DFT results

Q: What does PBEsol give for Ti2Ag2CoCuAl2 (P-4m2) (remark: without LO-TO splitting)?
A: The highest zone-center phonon is 302 cm⁻¹.

Q: What does MN15-L give for BaCdAsF (P4/nmm) (uniaxial strain ε = +1.5% along [001])?
A: The calculated smallest direct gap is 1.356 eV.

Task: estimate the r²SCAN result for La2Pt8NiPd (P6/mmm).
Answer: density of states within about 0.4 eV of the Fermi level 0.682 states/eV per atom and energy relative to the P-6m2 order -17.81 meV/atom

Task: estimate the rVV10 result for Ta2SnS4Se2 (P3m1).
Answer: density of states within about 0.2 eV of the Fermi level 0.816 states/eV per atom